First-principles data

Compound	Space group	Method	Result
TiCoPd2	No. 123	r2SCAN	Drude plasma frequency 3.19 eV; rms band velocity at the Fermi level 3.52 ×10⁵ m/s; resistivity–mean free path product (ρλ) 21.6 ×10⁻¹⁶ Ω m²; smallest principal plasma frequency 2.92 eV; highest plasma frequency ωp in any direction 3.66 eV; resistivity–mean free path product along the best axis 16.4 ×10⁻¹⁶ Ω m²
InGa5Sn4	No. 123	r2SCAN	Drude plasma frequency 10.03 eV; rms band velocity at the Fermi level 14.0 ×10⁵ m/s; resistivity–mean free path product (ρλ) 7.17 ×10⁻¹⁶ Ω m²; smallest principal plasma frequency 9.90 eV; highest plasma frequency ωp in any direction 10.10 eV; resistivity–mean free path product along the best axis 7.00 ×10⁻¹⁶ Ω m²
ScPd6Si4	No. 187	r2SCAN	Drude plasma frequency 2.92 eV; rms band velocity at the Fermi level 3.64 ×10⁵ m/s; resistivity–mean free path product (ρλ) 24.3 ×10⁻¹⁶ Ω m²; smallest principal plasma frequency 2.75 eV; highest plasma frequency ωp in any direction 3.24 eV; resistivity–mean free path product along the best axis 18.0 ×10⁻¹⁶ Ω m²
Hf4Zn2Al5	No. 10	r2SCAN	Drude plasma frequency 2.95 eV; rms band velocity at the Fermi level 3.78 ×10⁵ m/s; resistivity–mean free path product (ρλ) 23.1 ×10⁻¹⁶ Ω m²; smallest principal plasma frequency 2.20 eV; highest plasma frequency ωp in any direction 3.70 eV; resistivity–mean free path product along the best axis 15.0 ×10⁻¹⁶ Ω m²
Zr3Ir2In3	No. 189	r2SCAN	Drude plasma frequency 3.33 eV; rms band velocity at the Fermi level 5.05 ×10⁵ m/s; resistivity–mean free path product (ρλ) 23.9 ×10⁻¹⁶ Ω m²; smallest principal plasma frequency 2.19 eV; highest plasma frequency ωp in any direction 4.86 eV; resistivity–mean free path product along the best axis 11.8 ×10⁻¹⁶ Ω m²
BaCa2Bi2O7	No. 139	r2SCAN	Drude plasma frequency 3.06 eV; rms band velocity at the Fermi level 6.08 ×10⁵ m/s; resistivity–mean free path product (ρλ) 33.4 ×10⁻¹⁶ Ω m²; smallest principal plasma frequency 0.12 eV; highest plasma frequency ωp in any direction 3.75 eV; resistivity–mean free path product along the best axis 22.3 ×10⁻¹⁶ Ω m²
NiIr	R-3m	r2SCAN	Drude plasma frequency 6.30 eV; rms band velocity at the Fermi level 4.31 ×10⁵ m/s; resistivity–mean free path product (ρλ) 5.94 ×10⁻¹⁶ Ω m²; smallest principal plasma frequency 5.22 eV; highest plasma frequency ωp in any direction 6.77 eV; resistivity–mean free path product along the best axis 5.26 ×10⁻¹⁶ Ω m²
Ca8Mg2Pt	No. 12	r2SCAN	Drude plasma frequency 2.95 eV; rms band velocity at the Fermi level 3.33 ×10⁵ m/s; resistivity–mean free path product (ρλ) 20.9 ×10⁻¹⁶ Ω m²; smallest principal plasma frequency 2.87 eV; highest plasma frequency ωp in any direction 2.99 eV; resistivity–mean free path product along the best axis 19.5 ×10⁻¹⁶ Ω m²
Ta5Rh	No. 65	r2SCAN	Drude plasma frequency 5.08 eV; rms band velocity at the Fermi level 5.12 ×10⁵ m/s; resistivity–mean free path product (ρλ) 10.7 ×10⁻¹⁶ Ω m²; smallest principal plasma frequency 3.91 eV; highest plasma frequency ωp in any direction 5.90 eV; resistivity–mean free path product along the best axis 8.00 ×10⁻¹⁶ Ω m²
Mg3Al2	P4132	r2SCAN	Drude plasma frequency 5.23 eV; rms band velocity at the Fermi level 7.52 ×10⁵ m/s; resistivity–mean free path product (ρλ) 14.6 ×10⁻¹⁶ Ω m²
DyGa3	No. 166	r2SCAN	Drude plasma frequency 3.69 eV; rms band velocity at the Fermi level 6.12 ×10⁵ m/s; resistivity–mean free path product (ρλ) 24.6 ×10⁻¹⁶ Ω m²; smallest principal plasma frequency 3.36 eV; highest plasma frequency ωp in any direction 4.28 eV; resistivity–mean free path product along the best axis 20.0 ×10⁻¹⁶ Ω m²
LaMgNi8B2	P6/mmm	r2SCAN	Drude plasma frequency 2.92 eV; rms band velocity at the Fermi level 3.93 ×10⁵ m/s; resistivity–mean free path product (ρλ) 23.4 ×10⁻¹⁶ Ω m²; smallest principal plasma frequency 2.13 eV; highest plasma frequency ωp in any direction 4.07 eV; resistivity–mean free path product along the best axis 12.2 ×10⁻¹⁶ Ω m²